DFT results

Within DFT (PBEsol), InAl4N5 (C2/m) is found to have an atomic volume of 9.1 Å^3/atom.

the Ru-Pt compound Ru$_3$Pt (Imm2, no. 44) was studied in SevenNet-0 (machine-learned potential), where its atomic volume equals 14.4 Å^3/atom.